MoOCl4 adsorbed on a full inhibitor layer of pyridine (bound by pyridine → C5H4N* + ½ H2; 4.7 per nm²), less one molecule per cell, on clean (110) surface of tungsten (1.48 nm² cell) was studied in r²SCAN+rVV10 (remark: the inhibitors move aside, over an unknown barrier), where its closest Cl···W contact, Cl of the molecule to W of the surface equals 2.51 Å, its closest O···W contact, O of the molecule to W of the surface equals 2.05 Å, its vertical distance of the precursor's Mo above the undisturbed layer's highest heavy atom equals -1.2 Å and its net molecular charge in the adsorbed state (Bader partitioning) equals -1.99 e.